DFT results

ScAl7N8 (Cm), Bi on Sc's site, an ordered alloy | HSE06 | nearest-neighbour distance d_NN of Bi (neighbour: N), charge +2 2.05 Å | distance of the Bi atom from the lattice site, charge +2 0.03 Å | nearest-neighbour distance d_NN of Bi (neighbour: N), charge +1 2.14 Å | distance of the Bi atom from the lattice site, charge +1 0.07 Å | nearest-neighbour distance d_NN of Bi (neighbour: N), charge 0 2.17 Å | distance of the Bi atom from the lattice site, charge 0 0.16 Å
an intermediate of the gas-phase ligand exchange VOCl3 + AlH(CH3)2 → VH(O)Cl2 + Al(CH3)2Cl, singlet, with both the old and the new bonds, off the path | ωB97X-D3(BJ) | molar entropy at 298 K and 1 bar referenced to the isolated reactants -166.9 J/(mol K) | length of the additional V-Al bond between the two reactants 2.97 Å | V-Al Mayer bond order (extra bond between the reactants) 0.22 | Hirshfeld group charge Q of the atoms originating from the first reactant -0.08 e
Re interstitial in a-Ru₅₀Zr₅₀, atom relaxed after insertion at the largest voids, unweighted mean over sites | r²SCAN (remark: a learned potential made the glass) | Bader charge of Re at its equilibrium site -1.18 e | V_B(Re), relaxed site 22.7 Å3 | atomic magnetic moment of Re at a local energy minimum 0 μ_B | nearest-neighbour distance from Re at its equilibrium position 2.49 Å
decomposition of surface-bound N₂O to surface-bound NO and N on Rh(111) with 6.0 coadsorbed Cl atoms per nm², supercell area of 1.01 nm² | harmonic transition-state theory on RPBE//rev-vdW-DF2 (remark: the barrier may be too high, as the path starts above the reactants' lowest state) | log10(k_1/s⁻¹), forward step, T = 200 °C 3.1 | log10(k_1/s⁻¹), forward step, T = 300 °C 4.6 | log10(k_1/s⁻¹), forward step, T = 400 °C 5.7 | log10 of the reverse rate constant in s⁻¹ at 300 °C, per site at unit coverages 1.4 | log₁₀ of the reaction probability per gas-surface collision at 300 °C, without blocking by the layer -11.5
In-Ga-Zn oxide (amorphous, 5:1:6 metal atomic ratio), In atom (with a share of the trapped electrons; neighbours O at 2.11, 2.16, 2.22, 2.34 and 2.42 Å; nearest metal In at 2.90 Å; 2.87 Å from the defect) at interstitial H (charge -1; as a hydroxyl; nearest metals Zn at 2.3 Å, Zn at 2.4 Å, Zn at 2.5 Å, In at 2.9 Å and Zn at 2.9 Å) | r2SCAN ΔSCF (remark: not checked against measurements; a learned potential made the glass; it may ionize in a larger cell; metals trap two of the electrons, and in HSE06 such forms are almost never as stable as charge +1; includes a lasting rearrangement of the glass; without the cell's charged background, about 0.2 eV higher per unit of positive charge) | core-electron binding energy shift ΔCEBE of In 3d from the In mean in the defect-free film -0.42 eV
AuAl₂ (Fm-3m), fluorite phase, (001)[110] shear deformation with the remaining strain components free to relax | r²SCAN | modulus of rigidity at low strain 54 GPa
GaAs:Zr (F-43m, N_Zr = 6.9×10²⁰ cm⁻³, 3.12% of Ga sites), periodic neutral impurities, r2SCAN lattice of the undoped host, spin-orbit coupling neglected | LAK on r2SCAN geometries (remark: not checked against measurements) | host-core-aligned shift of the valence band maximum (VBM) with doping -0.102 eV | fraction of spectral weight preserved at the valence band edge 95 % | Zr contribution to the valence band maximum 2.8 % | valence band edge spin splitting (minority minus majority) 0.008 eV | host-core-aligned shift of the conduction band minimum (CBM) with doping 0.026 eV | Bloch spectral weight of the CB edge 88 %
m-phase ZrO₂ (P21/c) containing yttrium at 6.25% and tungsten at 3.12% of all cations, fully relaxed, single Zr₂₉Y₂WO₆₄ SQS | HSE06 | tr(ε^S)/3 (static, relative) 19.9 | smallest principal component of the clamped static dielectric tensor 16.4 | intermediate principal value of the clamped static dielectric tensor 20.6 | largest eigenvalue of the static dielectric tensor at fixed strain 22.6